Q: What does DFT-PBEsol give for Li2CdPb (Fm-3m) (on the lattice of Li2MgPb)?
A: The lowest ω<sub>opt</sub>(Γ) (< 0 if imaginary) is 72.08 cm-1.

Task: estimate the PBE+D3(BJ) result for Cd<sub>2</sub>AsPTe<sub>6</sub> (P31m, #157).
Answer: cell volume per atom 29.7 Å³/atom